Calculated properties

C2H6 adsorbed on a free sheet of graphene, coverage 0.77 per nm², intact; r2SCAN+rVV10; shortest nonbonded distance from adsorbate H to surface C 2.92 Å; largest change in C-H bond length on adsorption 0.001 Å; largest change in C-C bond length on adsorption 0.000 Å